Simulation summary

DFT-PBEsol gives AsAuO2Ti4 (space group P-6m2, hexagonal) a density of states within about 0.2 eV of the Fermi level of 0.462 states/eV per atom, a shear modulus (Hill average) of 87.58 GPa, a Young's modulus (Hill average) of 226.4 GPa, an elastic constant C11 of 270.3 GPa, an elastic constant C12 of 117.8 GPa and an elastic constant C13 of 139.1 GPa. r2SCAN+SOC predicts that MgZn8 (space group I4/mmm, tetragonal) has a density of states within about 0.2 eV of the Fermi level of 0.283 states/eV per atom. DFT-PBEsol predicts that Ag2ScSr (space group P4/mmm, tetragonal) (remark: doubtful: the average over energy may be far from the value at the Fermi level itself, and can even change the other way) has a density of states within about 0.2 eV of the Fermi level of 0.814 states/eV per atom. DFT-PBEsol gives Au2CdGeSe2Te2 (space group Fmm2, orthorhombic) (on the lattice of Ag2CdGeSe2Te2) a density of states within about 0.2 eV of the Fermi level of 0.158 states/eV per atom. HSEsol+SOC predicts that PScTi (space group P4/nmm, tetragonal) has a density of states within about 0.2 eV of the Fermi level of 0.667 states/eV per atom. LDA (VWN) predicts that Ir2Mn (space group Cmmm, orthorhombic) (+1.2% uniaxial strain along [010]) has a density of states within about 0.2 eV of the Fermi level of 1.041 states/eV per atom, a spin polarisation near the Fermi level of 31.73 % and a largest spin moment on one atom of 2.516 μB. TM predicts that Al2Pd (space group Fm-3m, cubic) (+4.5% shear strain between [110] and [001]) has a density of states within about 0.2 eV of the Fermi level of 0.386 states/eV per atom, a mean Fermi velocity of 10.38 10⁵ m/s, an energy relative to the unstrained cell of 3.351 meV/atom and a shear stress of 1.553 GPa. DFT-PBEsol predicts that Ag4PdSr (space group P-6m2, hexagonal) has a density of states within about 0.2 eV of the Fermi level of 0.280 states/eV per atom, a shear modulus (Hill average) of 37.34 GPa, a Young's modulus (Hill average) of 98.15 GPa, an elastic constant C11 of 130.3 GPa, an elastic constant C12 of 59.66 GPa and an elastic constant C13 of 62.42 GPa. DFT (LDA) gives Pt2SnSr2 (space group Immm, orthorhombic) a density of states within about 0.2 eV of the Fermi level of 0.543 states/eV per atom. DFT-PBEsol predicts that A15 AlMo3 has a density of states within about 0.2 eV of the Fermi level of 0.448 states/eV per atom. DFT-PBEsol predicts that NiAs-type SnCu (space group P63/mmc) has a density of states within about 0.2 eV of the Fermi level of 0.328 states/eV per atom and a mean Fermi velocity of 11.56 10⁵ m/s. OFR2 predicts that TaPt (space group Cmcm) has a density of states within about 0.2 eV of the Fermi level of 0.898 states/eV per atom and a mean Fermi velocity of 3.291 10⁵ m/s. DFT-PBEsol gives CaWF6 (space group P312) a density of states within about 0.2 eV of the Fermi level of 1.959 states/eV per atom, a shear modulus (Hill average) of 13.66 GPa, a Young's modulus (Hill average) of 35.82 GPa, an elastic constant C11 of 36.07 GPa, an elastic constant C12 of 22.34 GPa and an elastic constant C13 of 30.01 GPa. AM05+SOC gives IrLi3O4 (space group Cmmm, orthorhombic) (remark: not the ground state) a density of states within about 0.2 eV of the Fermi level of 0.530 states/eV per atom and a largest spin moment on one atom of 0.024 μB. WC gives Li2YZr (space group Fm-3m, cubic) a density of states within about 0.2 eV of the Fermi level of 1.352 states/eV per atom and a mean Fermi velocity of 2.331 10⁵ m/s. OFR2 gives HfAgInSn (space group Pmmm) a density of states within about 0.2 eV of the Fermi level of 0.395 states/eV per atom and a mean Fermi velocity of 6.545 10⁵ m/s.